{"formula": "Cs2KMoF6", "sg": "Fm-3m", "xc": "HSE", "calculated largest spacing between adjacent energy levels near the Fermi level [eV]": 4.338, "calculated E_LUMO − E_HOMO [eV]": 4.338, "maximum site-projected spin moment [μ_B]": 1.996}
{"formula": "monoclinic ordered In0.6Ga0.4P0.8As0.2", "sg": "Cm", "case": "lead substitutional on gallium (PbGa) (site 2 of 2), 1 of 6 replaced", "xc": "HSE", "calculated largest spacing between adjacent energy levels near the Fermi level [eV]": 0.856, "calculated E_LUMO − E_HOMO [eV]": 0.000}
{"formula": "monoclinic ordered Mg0.625Zn0.375O", "sg": "P2/m", "case": "gallium substitutional on magnesium (GaMg) (site 3 of 3), 1 of 10 replaced", "xc": "HSE", "calculated largest spacing between adjacent energy levels near the Fermi level [eV]": 3.811, "calculated E_LUMO − E_HOMO [eV]": 0.000}
{"formula": "monoclinic W2BiAgO8", "sg": "C2/m", "case": "neutral oxygen vacancy (VO) (site 2 of 5), periodic cell with 24 atoms", "xc": "HSE", "calculated largest spacing between adjacent energy levels near the Fermi level [eV]": 2.030, "calculated E_LUMO − E_HOMO [eV]": 2.030}